{"formula": "BaMgBiF", "sg": "P4/nmm", "xc": "PET-MAD-S 1.6 (machine-learned potential)", "formation energy from the elements [eV atom⁻¹]": -2.13}
{"formula": "Ga2S5", "sg": "C2/m", "xc": "rVV10", "incompressibility [GPa]": 25}